First-principles data

| compound | symmetry | system | measured | method | remark | result |
|---|---|---|---|---|---|---|
| Co2AlSi2 | P-3m1 | Sb substituting for Si, 1 in 18 | - | PBEsol | - | N(E) within ~0.4 eV of E$_{F}$ 0.315 states/eV per atom |
| ZrSHBr | - | neutral vacancy on the Br sublattice (VBr) in a sheet, 48-atom supercell | - | HSE06 | doubtful | electron affinity (EA) 5.26 eV |
| fergusonite NbYO$_{4}$ | - | Ag substitutional on Y (AgY), 1 in every 8 substituted | undoped NbYO4 (C2/c): band gap 4.1 eV | DD-RSH-CAM | - | theoretical largest energy gap near the Fermi level 3.663 eV; theoretical energy of the lowest unoccupied state relative to the highest occupied state 2.541 eV |
| RaPo | Fm-3m | - | - | r²SCAN | - | atomic volume 50.6 Å³/atom |